Simulation summary

orthorhombic MgNi6In6 (space group Immm) by r2SCAN => magnetic moment 0.07 μB/atom
hexagonal SrZnSn (space group P6_3/mmc) by r2SCAN => colour CIELAB (L*) 78, colour CIELAB (a*) -1, colour CIELAB (b*) 15, colour CIELAB (C*) 15
CuCr4TiSe8 (space group F-43m) by r2SCAN => log moment slope with log volume 0.46, hydrostatic bulk modulus 78.6 GPa
C5H4NBr3 (space group C2/m) by r²SCAN+rVV10 => electron effective mass 9.50 m_e